DFT results

DFT (PBE) run on B4 magnesia finished: a = 3.312 Å, c-axis lattice parameter = 5.112 Å, calculated density = 2.756 g/cm³, average nearest-neighbor distance ⟨dNN⟩ = 1.990 Å [measured: MgO (magnesia, Fm-3m): density = 3.58 g/cm³]
PBE+D3(BJ) run on Mo4S5Te3 [Pm], +3% uniaxial strain along [010] finished: a = 5.616 Å, b-axis lattice constant = 3.371 Å, c-axis lattice parameter = 12.76 Å, calculated density = 6.373 g/cm³, average nearest-neighbor distance ⟨dNN⟩ = 2.475 Å, shortest Te nearest-neighbour distance = 2.682 Å
DFT (PBE) run on Mn3NiCu2Al6 [P2/m] finished: a = 7.198 Å, b-axis lattice constant = 2.797 Å, c-axis lattice parameter = 8.401 Å, calculated density = 5.462 g/cm³, average nearest-neighbor distance ⟨dNN⟩ = 2.558 Å, β angle of the conventional unit cell = 112.9 °
DFT (PBE) run on delta-tungsten mononitride [P-6m2], under 8 GPa finished: a = 2.844 Å, c-axis lattice parameter = 2.887 Å, calculated density = 16.25 g/cm³, average nearest-neighbor distance ⟨dNN⟩ = 2.186 Å, minimum nearest-neighbour distance for W = 2.186 Å [measured: WN (hexagonal, P-6m2) at ambient pressure: density = 15940 kg/m³; WN (hexagonal, WC type (Bh), P-6m2): a = 2.893, c = 2.826 Å (possibly oxygen-containing)]
DFT (PBEsol) run on In3AsSb2 [I-4m2] finished: a = 4.519 Å, c-axis lattice parameter = 19.07 Å, calculated density = 5.655 g/cm³, average nearest-neighbor distance ⟨dNN⟩ = 2.743 Å
DFT-LDA run on WMoO6, two-dimensional (2D) nanosheet finished: a = 3.703 Å, b-axis lattice constant = 3.773 Å, average nearest-neighbor distance ⟨dNN⟩ = 1.777 Å, vertical height h between the lowest and highest atoms = 6.262 Å
DFT (PBE) run on Ba2TiSnO6 [P4/mmm], +1% uniaxial strain parallel to [001] finished: a = 5.779 Å, c-axis lattice parameter = 4.161 Å, calculated density = 6.419 g/cm³, average nearest-neighbor distance ⟨dNN⟩ = 2.195 Å, shortest Ba nearest-neighbour distance = 2.890 Å, distance from Ba to its farthest first-shell neighbor = 2.917 Å
PBE+U run on CsCo2Ta3O10 [P4/mmm] finished: a = 3.957 Å, c-axis lattice parameter = 15.24 Å